Calculated properties

1. amorphous HfO2 between TiN(001) electrodes, Hf atom (bonded to 6 O at 1.99 to 2.33 Å and 1 N at 2.42 Å; 2.6 Å into the amorphous HfO2 from the electrode's outer plane) in a stack: r2SCAN ΔSCF (remark: atoms' shifts narrowly missed their lab check; one small model of the interface; the stack has a lower, rebuilt form; a final state screened by an electron from the metal, up to 1 eV under the poorly screened one; the oxide's binding energies are probably too high) difference of the Hf 4f binding energy from that of gaseous HfF4 (the solid's counted from the Fermi level, and the gas's from the vacuum level) -8.00 eV
2. wurtzite AlN with Ca on 16.7% of the cation sites and Hf on 16.7% of the cation sites, (0001) film at -3% biaxial strain, one quasi-random Al32Ca8Hf8N48 cell: r2SCAN meta-GGA (remark: not checked against measurements) lattice constant a 3.203 Å, lattice constant c 5.303 Å
3. InGaZnO4 (amorphous), O atom (bonded to 2 In and 2 Ga; to 1 In and 2 Ga without the defect; 3.25 Å from the defect) at an O vacancy holding two H (charge +2; as one H on metal and a hydroxyl; the missing O was bonded to 2 Ga and 1 Zn; nearest metals Ga at 1.8 Å, Ga at 1.9 Å, Zn at 2.5 Å, Zn at 3.9 Å and Ga at 3.9 Å): HSE06 on r2SCAN geometries (remark: such values missed their lab check; a learned potential made the glass) quadrupole coupling C_Q of ¹⁷O -2.99 MHz
4. polar orthorhombic (Pca21) Hf0.5Zr0.5O2 with Y on 3.12% of the cation sites, Gd on 3.12% of the cation sites and compensating vacancies on 1.56% of the O sites, stress-free, one quasi-random Hf15Zr15YGdO63 cell, uniform polarization reversal with the polar and spacer layers swapping roles: r2SCAN+rVV10 mean travel of the anions relative to the cations 0.532 Å, effective charge of an anion over its travel -1.96 e
5. a free-standing (101) film of 8 cation layers cut from polar orthorhombic (Pca21) ZrO2, polar axis c, with 1 × (O replaced by N on the positive face and H⁺ added on the negative face) per 37 Å² cell: r2SCAN+rVV10 (remark: not checked against measurements) change from the bulk in the spacing between cation layers 1 and 2 (counted from the polarization's positive face) -27.2 %, change from the bulk in the spacing between cation layers 2 and 3 (counted from the polarization's positive face) 9.2 %, change from the bulk in the spacing between cation layers 3 and 4 (counted from the polarization's positive face) -2.4 %, change from the bulk in the spacing between cation layers 4 and 5 (counted from the polarization's positive face) 1.6 %, change from the bulk in the spacing between cation layers 5 and 6 (counted from the polarization's positive face) -1.6 %, change from the bulk in the spacing between cation layers 6 and 7 (counted from the polarization's positive face) 5.3 %
6. (110) surface of molybdenum with a 2×1 superstructure of oxygen in threefold hollows at half-monolayer coverage, N atom (in C2H8NSi; bonded to 2 C and Si, and to Mo of the surface) of reacted SiH3(NMe2) (split into C2H8NSi (on Mo and O) and H (on Mo)), coverage 0.89 per nm²: RPBE ΔSCF on r2SCAN+rVV10 geometries (remark: not checked against measurements; other products may be lower) core-level N 1s binding-energy shift (relative to N bonded to 2 C and Si in gaseous SiH3(NMe2), after adding the adsorbate-free surface's work function) -0.13 eV
7. TiSi2 (Cmcm, orthorhombic), Ti interstitial: r2SCAN meta-GGA (remark: not checked against measurements; its lowest form is Ti on Si's site plus Si interstitial; uses lower magnetic states in which it wasn't relaxed) effective formation energy (stoichiometric crystal at 300 °C) 5.86 eV, binding energy (positive if they attract) (Ti on Si's site and Si interstitial) 0.76 eV
8. amorphous carbon hydrogenated to 36 at.% H (model composition C96H54), one Ar atom, at one cell's bottleneck, centred 1.46 Å from the nearest atom of the undisturbed glass, closest contact Ar to H 1.93 Å, at the transition state: r2SCAN+rVV10 (remark: the glass is a bond-switching model) harmonic wavenumber of the guest with the glass held still (highest mode) 380 cm-1, harmonic wavenumber of the guest with the glass held still (2nd highest mode) 210 cm-1
9. zero-bias MIM junction of FE ZrO2(001) (Pca2_1) with V(110) on both sides, 8 cation planes thick, bcc V strained to fit the film, abrupt single-domain model, polarization counted from cubic fluorite, planes counted from the interface that the polarization points away from: r2SCAN+rVV10 (remark: not checked against measurements) density of states at the Fermi level in cation plane 7 0.056 per eV per cation, density of states at the Fermi level in cation plane 8 0.29 per eV per cation
10. LaAl2Ge2 (P-3m1, trigonal), r2SCAN structure: PBEsol + Boltzmann transport with a constant relaxation time (remark: the same calculation in r2SCAN missed its lab check on Hall coefficients for a constant mean free path; so anisotropic that a polycrystal's value can lie far from the mean) ordinary weak-field Hall coefficient at 295 K (negative if electron-like) (field along a) -3.34 ×10⁻¹⁰ m³/C, ordinary weak-field Hall coefficient at 295 K (negative if electron-like) (field along c) -1.61 ×10⁻¹⁰ m³/C, ordinary weak-field Hall coefficient at 295 K (negative if electron-like) (averaged over directions) -2.76 ×10⁻¹⁰ m³/C
11. monoclinic HfO2 (P21/c), Zr on Hf's site, charge 0, atom: Hf with 7 O at 2.04 to 2.25 Å, 4.0 Å from the defect: r2SCAN meta-GGA Bader charge of Hf (ground state) 2.65 e, change in the Bader charge of Hf (from the perfect crystal) 0.00 e
12. clean W(110) surface, reaction [C5H4N]* + Ru(EtCp)2 → EtCp* + [C5H4N]Ru(EtCp)* (Ru(EtCp)2 = bis(ethylcyclopentadienyl)ruthenium) at a full inhibitor layer of pyridine (bound by pyridine → C5H4N* + ½ H2; 4.7 per nm²), 1.48 nm² cell, gas at 10 Pa: transition-state theory on optB88-vdW//r2SCAN+rVV10 (remark: not checked against measurements; from a constrained structure, not a true saddle; the final products' energy is unknown; with estimated vibrations) log10 of the net rate per site in s⁻¹, ignoring competing reactions (150 °C) -63.6, log10 of the net rate per site in s⁻¹, ignoring competing reactions (250 °C) -51.8, log10 of the net rate per site in s⁻¹, ignoring competing reactions (350 °C) -43.7
13. fcc Al(111) with one adsorbed O atom per cell, 111 Å² surface cell: r2SCAN meta-GGA (remark: not checked against measurements) fraction of reflected electrons that keep their in-plane wavevector 0.72, fraction of electrons reflected into another band 0.05
14. gas-phase reaction GeH(OH)2⁻ → Ge(OH)2 + H⁻: ωB97M-V//ωB97X-D3(BJ) (remark: not checked against measurements) dissociation energy at 0 K 2.19 eV
15. H at an interstitial site in amorphous In-Zn oxide (In:Zn = 1:2 at. ratio), mean over sites: r2SCAN meta-GGA (remark: a learned potential made the glass; not checked against measurements; some of its traps are shallow in r2SCAN, and may ionise in a larger cell) energy as a hydroxyl beside two trapped electrons less that as a hydride (charge -1) -0.22 eV
16. rutile SnO2 (P4_2/mnm, tetragonal), interstitial Mo: DD-RSH-CAM (remark: a lower state may be missing; less sure for a partly filled d or f shell; a charge may not be stable; the host's gap may be too wide; the guest may have taken a host atom's site; this method missed its lab check) transition level above valence band (+5/+4) 2.01 eV, transition level below conduction band (+5/+4) 2.13 eV, transition level above valence band (+4/+3) 2.01 eV, transition level below conduction band (+4/+3) 2.13 eV